Computed values

When a surface O atom (bonded to Ga, and to Hf of the adsorbate; accepting an H bond from N; 0.1 Å below the adsorbate-free surface's top heavy atom) beside reacted Hf(NMe2)4 (split into C6H18HfN3 (on O) and C2H7N (with H from the slab, with no bond to the surface)) on GaN(10-10) with 1 ML of OH on Ga and 1 ML of H on N (1 ML = one per top-layer atom of that element) (coverage = 1.01/nm2) is calculated with r²SCAN+rVV10 (remark: other products may be lower), the bond length O-Ga is 1.79 Å, the bond length O-Hf (to the adsorbate) is 2.02 Å and the hydrogen-bond length from H to its acceptor (accepted from N) is 2.05 Å.